reaction RhCl(PF3)2* + B* → Rh(PF3)2* + BCl* on Rh(211) precovered with 11.2 B per nm², 1.78 nm² cell by RPBE//rev-vdW-DF2 (remark: the surface itself rearranges; a bond is so stretched that an adsorbate may be little more than its pieces; it may split as it lands) → activation barrier from the separately adsorbed reactants 0.56 eV
reaction IrH(CO)4* + O* → IrH(CO)3* + CO2* on Ir(111) precovered with 7.4 O per nm², 1.61 nm² cell by RPBE//rev-vdW-DF2 (remark: an adsorbed state may be short-lived; the barrier may be too low, as DFT didn't follow the whole path; DFT didn't follow the whole path; an earlier saddle may be higher) → activation barrier from the separately adsorbed reactants 0.79 eV